Calculated properties

crystal; symmetry; case; method; remark; result
monoclinic BaPt₂GeBi; P2₁/m; (100)-oriented surface, t_film = 9.5 Å; HISS; -; computed band-gap energy 0.0 eV
Y5Au2Sb; I4/mcm; -; r2SCAN meta-GGA; -; density of states N(E) averaged over approximately EF ± 0.4 eV 0.780 states/eV per atom
Hf3Zr4N7; C2/m; neutral Hf vacancy (site 1 of 2), 42-atom cell; r²SCAN+SOC; -; density of states N(E) averaged over approximately EF ± 0.4 eV 0.282 states/eV per atom
orthorhombic YbBr₂; Pnnm; (010)-oriented surface, t_film = 16.9 Å; HSE06 hybrid DFT; "doubtful: two programs disagree under PBEsol; 4f levels left out"; computed minimum direct band gap 5.644 eV
rhombohedral Ni₃C; -; -; AM05; -; density of states N(E) averaged over approximately EF ± 0.4 eV 0.623 states/eV per atom
IrIn; C2/m; (010) surface, 4.4 Å film; HSE06 hybrid DFT; -; work function 4.6 eV
orthorhombic NiVO₄; Imma; Ta incorporated on the vanadium sublattice (Ta_V), sublattice concentration 1/6; PBEsol+DMFT; -; "largest long-lived d-shell local moment in the paramagnetic state 0.938 μ_B; largest instantaneous d-shell moment m_inst 1.428 μ_B"
cubic Fe₂Al₃Si; Fd3̄m; As incorporated on the Al sublattice (As_Al), sublattice concentration 1/12; HSE06 hybrid DFT; -; substitutional energy 0.8 eV
Ta₂NbAsP₂; -; (010)-oriented film, t_film ≈ 15 Å, surface ∥ parent {10-10}_hex, V replacing the outermost Ta; HSE06 hybrid DFT; -; total magnetic moment per atom 0.2 μB/atom
rhombohedral Mg₃Zr₂; R3̄m; Cd incorporated on the Mg sublattice (Cd_Mg) (next to 9 Mg and 3 Zr), 16.7% Cd-doped; MS1; -; density of states N(E) averaged over approximately EF ± 0.4 eV 0.697 states/eV per atom
CrCoPt2; P4/mmm; Ir substituting for Co, 1 in 8; DFT (PBEsol); doubtful: the cell isn't fully relaxed; substitutional energy 0.1 eV
Sc2HfZn6; P6/mmm; (10-10) surface, 12.9 Å film; HSE06 hybrid DFT; -; density of states N(E) averaged over approximately EF ± 0.2 eV 0.655 states/eV per atom
ZrTiI5Br; Cm; -; r²SCAN+D3(BJ); -; "crystal density 4.867 g/cm^3; mean nearest-neighbor separation 2.760 Å; lattice parameter a 7.134 Å; b 12.59 Å; unit cell dimension c 6.483 Å; angle β between the conventional lattice vectors a and c 90.72 deg"
trigonal Cs₃F₂Cl; P3̄m1; (101̄0)-oriented surface, t_film = 11.4 Å; optB88-vdW; -; EA 1.7 eV
hexagonal LaScNiP₂; P6₃mc; (101̄0)-oriented surface, t_film = 3.5 Å; r2SCAN meta-GGA; -; EA 2.5 eV
orthorhombic SrO₂; Immm; (100)-oriented surface, t_film = 10.5 Å; PBEsol+D3(BJ); -; EA 1.5 eV
monoclinic Ba₂SrTaO₆; C2/m; -; DFT (PBEsol); -; lowest zone-center optical phonon frequency (negative if imaginary) 58.59 1/cm
monoclinic CsMgTlTe₂; C2/m; (010)-oriented surface, t_film = 4.7 Å; DFT (PBEsol); -; E_surf 0.2 J m⁻²
Ba6Ag5Ga; C2/m; Zn substituting for Ag (site 3 of 3), 1 in 10; BEEF-vdW; doubtful: it includes the strain energy of another functional's geometry; substitutional energy 0.1 eV
LaRuIrGa2; I-4m2; (100) surface, 8.7 Å film; r2SCAN meta-GGA; doubtful: it includes the strain energy of another functional's geometry; E_surf 1.8 J m⁻²
Ba4O3; P-43m; Sr substituting for Ba, 1 in 16; DFT-LDA; doubtful: it includes the strain energy of another functional's geometry; substitutional energy -0.2 eV
monoclinic CdHg₃Zn₂Te₆; Pm; Cl incorporated on the Te sublattice (Cl_Te) (site 3 of 6), sublattice concentration 1/12; HSE06 hybrid DFT; -; "computed max. energy gap near EF 0.593 eV; computed HOMO-LUMO gap 0.000 eV"
tetragonal TaSn₂; I4/mcm; -; r2SCAN meta-GGA; -; "lattice parameter a 6.942 Å; unit cell dimension c 5.552 Å; crystal density 10.38 g/cm^3; mean nearest-neighbor separation 2.896 Å; average distance between Ta and its 10 nearest neighbours 2.920 Å"
VMo; Pmmn; Ta substituting for V (next to 8 Mo and 6 V), 6.25% Ta; HSE06 hybrid DFT; -; density of states N(E) averaged over approximately EF ± 0.4 eV 0.620 states/eV per atom